First-principles data

amorphous-phase InGaZnO4, In atom (bonded to 4 O; to 5 O without the defect; 3.93 Å from the defect) at interstitial H (charge -1; as a hydroxyl; nearest metals Ga at 2.3 Å, Ga at 2.4 Å, Zn at 2.4 Å, In at 2.6 Å and Zn at 2.7 Å) / DFT-r2SCAN (remark: not checked against measurements; a learned potential made the glass; it may ionize in a larger cell; metals trap two of the electrons, and in HSE06 such forms are almost never as stable as charge +1; includes a lasting rearrangement of the glass; without the cell's charged background, about 0.2 eV higher per unit of positive charge; with the core hole its sign may differ) / In 1s BE shift (initial state only) vs. mean In BE of the defect-free film -0.14 eV / In 1s binding energy shift in the initial-state approximation, relative to the same atom without the defect 0.19 eV
reaction of GeH3-OH with HF in water that breaks the Ge-O bond, microsolvated by 3 extra waters, 1 mol/L etchant, associative route / ωB97M-V/C-PCM//B3LYP-D4 (remark: this method missed its lab check; in ωB97M-V/SMD it lies below a neighboring minimum, so is no barrier from that side) / G_rel of the 1st TS (Ge–F formation with 2-fold H transfer, 25 °C, separated reactants as reference) 68.9 kJ mol⁻¹ / TS2 free energy vs. free reactants (2 H transfers, 25 °C) 68.0 kJ mol⁻¹
gaseous HfH(iPr)3, name: hydridotriisopropylhafnium / ωB97X-D3(BJ) / zero-point energy 7.679 eV
the reaction CO* → C* + O* on Ir(111) precovered with 3.9 C per nm², 1.03 nm² cell / RPBE//rev-vdW-DF2 (remark: not checked against measurements; the search may have missed a lower arrangement of the layer) / reaction energy for separately adsorbed reactants and products 2.68 eV
amorphous In2O3, In atom (bonded to 6 O; 3.55 Å from the defect) at an O vacancy holding one H (charge -1; as H on metal; the missing O was bonded to 3 In; nearest metals In at 1.8 Å, In at 1.9 Å, In at 2.2 Å, In at 3.5 Å and In at 3.5 Å) / DFT-r2SCAN (remark: not checked against measurements; a learned potential made the glass; it may ionize in a larger cell; metals trap two of the electrons, and in HSE06 such forms are almost never as stable as charge +1; without the cell's charged background, about 0.2 eV higher per unit of positive charge; with the core hole its sign may differ) / In 1s BE shift (initial state only) vs. mean In BE of the defect-free film -0.35 eV / In 1s binding energy shift in the initial-state approximation, relative to the same atom without the defect -0.01 eV
monoclinic ZrO2 (No. 14), oxygen interstitial, charge -1, spin 1/2, about C1 symmetry, nucleus: O with 3 Zr at 2.05 to 2.16 Å, 2.52 Å from the atom with the most spin / DFT-HSE06 (remark: this charge is never the stable one) / ¹⁷O hyperfine coupling (Axx + Ayy + Azz)/3 -8.45 MHz / ¹⁷O axial hyperfine parameter b with A∥ = a + 2b -5.85 MHz / net spin within the atom's Voronoi cell 0.032 electrons / s-projected spin magnetization within the atom's PAW sphere 0.001 electrons / l = 1 component of the spin population in the atom's PAW sphere 0.028 electrons
amorphous Ga2O3, O atom (bonded to 3 Ga; 3.98 Å from the defect) at an O vacancy (charge 0; the missing O was bonded to 3 Ga; nearest metals Ga at 1.5 Å, Ga at 1.7 Å, Ga at 2.0 Å, Ga at 2.8 Å and Ga at 3.1 Å) / DFT-r2SCAN (remark: not checked against measurements; a learned potential made the glass; with the core hole its sign may differ) / O 1s BE shift (initial state only) vs. mean O BE of the defect-free film -0.45 eV / O 1s binding energy shift in the initial-state approximation, relative to the same atom without the defect 0.00 eV
magnesium oxide (MgO), oxygen monovacancy, charge 0, atom: O with 6 Mg at 2.10 to 2.11 Å, 3.0 Å from the defect / PBEsol ΔSCF on r2SCAN geometries (remark: such values missed their lab check) / binding-energy shift of the O 1s photoemission peak from its position in the defect-free material -0.10 eV
clean (0001) facet of Co, reaction Ru(dmbd)(CO)3 → C9H9O3Ru* + H* (by C-H scission; Ru(dmbd)(CO)3 = tricarbonyl(2,3-dimethylbutadiene)ruthenium), 0.84 nm² surface unit cell, gas-phase pressure of 10 Pa / transition-state theory on optB88-vdW//r2SCAN+rVV10 (remark: r2SCAN+rVV10 missed its lab check on sticking probabilities; assumes that the H is carried off; crowded by its periodic images; with estimated vibrations) / log10 of net reaction events per site per second at 150 °C, disregarding competing reactions 4.2 / log10 of net reaction events per site per second at 250 °C, disregarding competing reactions 4.1 / log10 of net reaction events per site per second at 350 °C, disregarding competing reactions 4.1 / log10 of net reaction events per site per second at 450 °C, disregarding competing reactions 4.1
low-cristobalite SiO2 (101) facet terminated by single silanols at 4.9/nm², C atom (in C4H11NSi; bonded to 3 H and Si) of the adsorbed product of the step O-SiMe2(NMe2)* + H → O-SiMe(NMe2)(CH2)* + H2 (earlier: SiMe2(NMe2)2 binds at O-H and loses NMe2 as HNMe2), 0.61 nm⁻² coverage / HSE06 ΔSCF on r2SCAN+rVV10 geometries (remark: not checked against measurements; the product may have lower forms) / C 1s XPS chemical shift vs. C bonded to 3 H and one Si in gas-phase BDMADMS 0.40 eV
m-HfO2 (P21/c), εxx = εyy = +1% referred to the polar phase's (001) plane, this phase's own lowest-energy orientation / HSE06 on r2SCAN+rVV10 geometries (remark: not checked against measurements) / energy relative to the polar orthorhombic Pca2_1 film -60.8 meV per formula unit
reaction 2 RuCl4(g) + 3 SiHCl3(g) + 7 H2(g) → Ru2Si3(s) + 17 HCl(g) / CCSD(T) with measured sublimation enthalpies and rev-vdW-DF2's formation energy of the solid / enthalpy of reaction at 298 K -2.57 eV
Al-doped In2O3 (Ia-3, 9.5×10²⁰ cm⁻³, 3.12% of In sites substituted), periodic array of neutral dopants, site beside 6 O, at the undoped r2SCAN lattice, site symmetry -3 / DFT-r2SCAN (remark: not checked against measurements; another form is close in energy, and other methods may prefer it) / average bond length around Al 1.986 Å / displacement Δr of Al relative to the host lattice site 0.00 Å / mean undoped-host bond length at the substitution site 2.183 Å / average linear lattice strain if the cell were allowed to relax -0.387 % / lattice strain Δa/a0 normalised by the number of dopant atoms per unit volume -4.05 Å^3 / calculated lattice-strain contribution to the doping-induced band gap change 0.066 eV
amorphous InGaZnO_x (In/Ga/Zn molar ratio 2/1/2), Ga atom (neighbours O at 1.86, 1.89 and 1.90 Å; H at 1.53 Å; nearest metal In at 2.96 Å; 1.53 Å from the defect) at an O vacancy holding two H (charge 0; as two H on metals; the missing O was bonded to 3 In and 1 Ga; nearest metals Ga at 1.9 Å, In at 2.3 Å, In at 2.6 Å, In at 2.6 Å and Ga at 3.3 Å) / LAK on r2SCAN geometries (remark: such values missed their lab check; a learned potential made the glass) / ⁷¹Ga quadrupole coupling C_Q (eQV_zz/h) -24.3 MHz / quadrupolar asymmetry 0.26
dissociation of gaseous MoBr(CO)2 into MoBr(CO) and CO / B2GP-PLYP-D3(BJ)//ωB97X-D3(BJ) (remark: not checked against measurements; a ground state's spin is unsure) / 0 K bond dissociation energy 1.46 eV
amorphous oxide of In and Zn in the atomic ratio 1:3, Zn atom (bonded to 4 O at 1.98 to 2.05 Å), sample 2, generated by quenching, no defect introduced / LAK on r2SCAN geometries (remark: such values missed their lab check; a learned potential made the glass) / ⁶⁷Zn NQCC (C_Q) -14.1 MHz
Zn_Hf near the a-HfO2/a-In3GaZn2O8 interface, within a-HfO2, 5.8 Å beyond interface 2, first shell of 6 O / HISS (remark: one site in one model; the same calculation in HSE06 missed its lab check) / effective correlation energy U_eff at charge state -1 -0.16 eV
vapor-phase Y(NH2) splitting into one yttrium atom and NH2 / ωB97M-V//ωB97X-D3(BJ) (remark: not checked against measurements; an atom's spin-orbit lowering may be too small) / 0 K bond dissociation energy 4.24 eV
gas-phase dissociative electron attachment e⁻ + P(vinyl)3 → P(vinyl)2⁻ + C2H3 / CCSD(T)//ωB97X-D3(BJ) (remark: not checked against measurements) / thermochemical reaction threshold ΔE(0 K) 1.81 eV
clean (0001) facet of Ru, reaction Ru(PhEt)(Et-chd) → Ru(PhEt)* + Et-chd* (Ru(PhEt)(Et-chd) = (1-ethyl-1,4-cyclohexadiene)(ethylbenzene)ruthenium) at a full inhibitor layer of trimethoxy(propyl)silane (bound by Si(nPr)(OMe)3 → SiC6H15O3* + ½ H2; 1.9 per nm²), 1.57 nm² surface unit cell, gas-phase pressure of 10 Pa / transition-state theory on optB88-vdW//r2SCAN+rVV10 (remark: not checked against measurements; a higher saddle may lie on the way; from a constrained structure, not a true saddle; the inhibitors move aside, over an unknown barrier; with estimated vibrations) / Arrhenius activation energy of the surface reaction starting from the adsorbed state at 250 °C 3.05 eV / common logarithm of the forward reaction rate coefficient (per second, from the adsorbed state) at 250 °C -14.3 / base-10 logarithm of the per-site forward rate in s⁻¹ at 250 °C, assuming no reverse reaction -20.2
one N atom replacing one O atom in amorphous Ga-Zn oxide (Ga:Zn atomic ratio 2:1), in place of an O atom that had three Ga nearest neighbors at 1.84, 1.86 and 1.87 Å / DFT-r2SCAN (remark: a learned potential made the glass; not checked against measurements, and a related check on crystals missed; a single hole may be bound too weakly; one site in one model) / trap depth Ec − Et (+/0) 1.41 eV / trap depth Ec − Et (0/−) 1.28 eV / trap level Et − Ev (+/0) 0.68 eV / trap level Et − Ev (0/−) 0.81 eV
gas-phase reaction TeMe(hmds) → TeMe + hmds, hmds: bis(trimethylsilyl)amido / ωB97M(2)//PBE0-D3(BJ) (remark: not checked against measurements; spin-orbit coupling is treated only roughly) / BDE_298 250.1 kJ mol⁻¹
Si-terminated CoSi2(111) slab with adsorbed cyclo[C(CH2CH3)(SiH3)CHCHCHCH] / optB88-vdW//rev-vdW-DF2 (remark: the same calculation in rev-vdW-DF2 missed its lab check) / surface binding energy of the adsorbate, Eb (negative if bound) -0.72 eV / E_f [CH4(g)/SiH4(g)/H2(g) reference] 6.47 eV
tetragonal rutile SnO2, silicon atom occupying a tin lattice site, charge +1, spin 1/2, about C2v symmetry, nucleus: Sn with 6 O at 2.05 to 2.12 Å, 3.64 Å from the atom with the most spin, mean of 2 alike / r2SCAN on HSE06 geometries (remark: the isotropic part lacks core polarization) / isotropic ¹¹⁹Sn hyperfine coupling constant A_iso 28.8 MHz / anisotropic part (A∥ − a)/2 of the ¹¹⁹Sn hyperfine interaction -0.52 MHz
gas-phase reaction MgBr → Mg + Br / CCSD(T)//PBE0-D3(BJ) (remark: not checked against measurements) / BDE_298 249.6 kJ mol⁻¹
amorphous Si2N2O with 1.7 NH2, 3.4 OH and 3.4 NH per nm², etch step (*NH)(*O)SiF2 + HF(g) → (*O)SiF3···*NH2 (HF adding across the Si-N back bond; once the site has reacted with 1 HF), at the Si that starts bonded to F at 1.58, F at 1.60, O at 1.62 and N at 1.68 Å, 1.18 nm² cell / rev-vdW-DF2//r2SCAN+rVV10 (remark: not checked against measurements; one patch of a glass that a learned potential made; one site of one small amorphous model; the surface is metastable, as it has a lower form) / pre-reaction adsorption energy (negative = favorable) -0.78 eV / energy of reaction from isolated reactants to product at the most favorable site sampled -0.48 eV
amorphous oxide of Ga and Zn in the atomic ratio 5:1, Ga atom (bonded to 4 O; 3.92 Å from the defect) at an O vacancy holding one H (charge +1; as H on metal; the missing O was bonded to 3 Ga; nearest metals Ga at 1.8 Å, Ga at 2.2 Å, Ga at 2.4 Å, Ga at 3.3 Å and Ga at 3.5 Å) / DFT-r2SCAN (remark: not checked against measurements; a learned potential made the glass; without the cell's charged background, about 0.2 eV higher per unit of positive charge; with the core hole its sign may differ) / Ga 1s BE shift (initial state only) vs. mean Ga BE of the defect-free film 0.26 eV / Ga 1s binding energy shift in the initial-state approximation, relative to the same atom without the defect -0.03 eV
gas-phase reaction TaCl4(NHEt) → TaCl4(NH2) + C2H4 / ωB97M-V//PBE0-D3(BJ) in PySCF (remark: not checked against measurements) / enthalpy of activation at 298 K (one step) 273.9 kJ mol⁻¹
CH3CH2CH3 on Mo(111) / rev-vdW-DF2 / shortest C–Mo bond length between adsorbate and surface 2.69 Å / d_C–C of the adsorbed species 1.52 Å
adsorbate-free Ge(100) with buckled Ge-Ge dimers in a p(2×2) arrangement / r2SCAN ΔSCF on r2SCAN+rVV10 geometries (remark: a 3p hole stands in for the 3d one) / Ge 3d5/2 core-level binding energy of an interior atom about 4 Å below the surface (relative to vacuum, calibrated against one experimental peak) 33.80 eV
perovskite LaInO3, stress-free, space group Pnma, pseudocubic axes a ≤ b ≤ c / DFT-PBEsol (remark: the same calculation in r2SCAN+rVV10 missed its lab check) / soft-mode frequency along the a axis 103 cm⁻¹ / soft-mode frequency ωs in the b direction 136 cm⁻¹ / soft TO mode frequency for E ∥ c 136 cm⁻¹ / soft-mode dielectric strength normalised to the sum over all polar phonons (E ∥ a) 0.39 / ratio of the soft-mode dielectric strength to the ionic permittivity along b 0.21 / soft-mode fraction of the ionic dielectric constant along c 0.21
reaction of HF with Si(CH3)(OH)2–NHSiH3 (model compound for SiCN) that cleaves the Si–N linkage in aqueous solution, microsolvated by 3 extra waters, 1 mol/L etchant, associative route / DLPNO-CCSD(T)/CBS//B3LYP-D4 plus ωB97M-V/SMD solvation (remark: this method missed its lab check; ωB97M-V's Si-N barriers are far below those from measured etch rates) / maximum Gibbs energy rise from the reactants or any minimum to a later transition state at 25 °C 55.4 kJ mol⁻¹ / log10 of the per-bond transition state theory rate in s⁻¹ at 25 °C in 1 M etchant 3.1